Computed values

Task: estimate the OFR2 result for SrZn3 (Pmmn) (remark: doubtful: it includes the strain energy of another functional's geometry).
Answer: ΔH_f -0.22 eV per atom

Q: What does r2SCAN+D4 give for LuSbI₆ (C2)?
A: The ΔH_f is -1.23 eV per atom.

Q: What does DFT-r2SCAN give for Li2Nb2Se3S (P3m1)?
A: The ΔH_f is -1.31 eV per atom.

Task: estimate the N12 result for Tl2HgSe2 (Pbam).
Answer: ΔH_f -0.22 eV per atom